DFT results

formula & method & remark & forward barrier from the local minimum just before the transition state [eV] & reverse barrier from the local minimum just after the transition state [eV] \\
\hline
the reaction Al(C2H5)2F* → Al(C2H5)F* + C2H5* on IrAl(110) & non-spin-polarized r2SCAN+rVV10//rev-vdW-DF2 & the same calculation in rev-vdW-DF2 missed its lab check; these minima needn't be the lowest & 0.103 & -0.010 \\
elementary step CH$_{2}$CO* → CH$_{2}$* + CO* on the (111) surface of CoSi$_{2}$ & non-spin-polarized r2SCAN+rVV10//rev-vdW-DF2 & the same calculation in rev-vdW-DF2 missed its lab check; these minima needn't be the lowest & 0.480 & 1.257 \\